Crystal  Space group  System  Method  Quadrupole splitting (Au) [mm/s]
YNiAuIn  F$\bar{4}$3m, #216  Au-197 Mossbauer data  DFT-r2SCAN  0.00